DFT results

When WVC (space group P-3m1) is calculated with PBEsol (remark: without LO-TO splitting), the ω_max(Γ) is 699 1/cm.